Calculations on TaCl5 adsorbed on a full inhibitor layer of (dimethylamino)trimethylsilane (bound by SiMe3(NMe2) + H* → SiC3H9* + C2H7N; 2.8 per nm²) on amorphous SiO2 surface with an OH density of 4.1 nm⁻² (1.45 nm² of surface per supercell) with HSE06-D3(BJ)//r2SCAN+rVV10 (remark: not checked against measurements; one patch of a glass that a learned potential made; the slab has a lower form) yield a molecular adsorption energy (negative if bound) of -0.69 eV. With optB88-vdW//r2SCAN+rVV10, we obtain for MoCl5 adsorbed on a full inhibitor layer of 1,3-dimethylimidazol-2-ylidene (bound by IMe → C5H7N2* + ½ H2; 3.4 per nm²), less one molecule per cell, on bare W(110) (1.48 nm² cell) (remark: not checked against measurements) a molecular adsorption energy (negative if bound) of -3.99 eV. With r2SCAN+rVV10, we obtain for N,N-dimethylaniline adsorbed on amorphous Si3N4 with 4.3×10¹⁴ cm⁻² NH2 and 4.3×10¹⁴ cm⁻² NH (1.16 nm² of surface per supercell) (remark: not checked against measurements; one patch of a glass that a learned potential made; the reference surface relaxed to a lower form; the slab has a lower form) a molecular adsorption energy (negative if bound) of -0.80 eV. With RPBE//r2SCAN+rVV10, we obtain for HCOOH adsorbed on bare Cu(111) (0.88 nm² cell) (remark: not checked against measurements) a molecular adsorption energy (negative if bound) of 0.14 eV. Calculations on tetrakis(dimethylamido)hafnium adsorbed on a full inhibitor layer of iodoethane (bound by EtI → C2H5* + I*; 1.7 per nm²) on amorphous HfO2 surface with an OH density of 6.7 nm⁻² (1.19 nm² of surface per supercell) with ωB97M-V//r2SCAN+rVV10 (remark: not checked against measurements; crowded by its periodic images; includes a rearrangement of the surface; one patch of a glass that a learned potential made) yield a molecular adsorption energy (negative if bound) of -1.18 eV. With rev-vdW-DF2//r2SCAN+rVV10, we obtain for HfCl4 adsorbed on a full inhibitor layer of ethanol (bound by EtOH → C2H5O* + ½ H2; 5.7 per nm²) on bare Ru(0001) (1.57 nm² cell) (remark: not checked against measurements; it binds more strongly between the inhibitors) a molecular adsorption energy (negative if bound) of -0.15 eV. Calculations on bis(ethylcyclopentadienyl)ruthenium adsorbed on TiN(111) + 1 ML O (next-layer N sites) + 1/3 ML H (on O) (0.93 nm² of surface per supercell) with optB88-vdW//r2SCAN+rVV10 (remark: not checked against measurements; crowded by its periodic images) yield a molecular adsorption energy (negative if bound) of -1.44 eV. With rev-vdW-DF2//r2SCAN+rVV10, we obtain for B2H6 adsorbed on amorphous Al2O3 with 7.2 OH per nm² (1.11 nm² cell) (remark: not checked against measurements; includes a surface proton's move; one patch of a glass that a learned potential made; the slab has a lower form) a molecular adsorption energy (negative if bound) of -0.45 eV.